Computed values

[optB86b-vdW] Zr4ON3 (Cmmm): cell volume per atom = 12 Å³ per atom
[r²SCAN] NaAuTe (P6_3/mmc), (11-23) surface: specific surface energy = 0.2 J/m^2
[an independent-particle absorption spectrum (r2SCAN, shifted to HSE06's gap)] Na2HgGeTe4 (I-42m): theoretical absorption onset relative to the band gap = 0.13 eV, refractive-index anisotropy at 589 nm = 1.484, real part of the complex refractive index at 589 nm = 3.78
[r2SCAN+rVV10] AgZn2GaSe4 (I-42m), (101) surface: specific surface energy = 0.6 J/m^2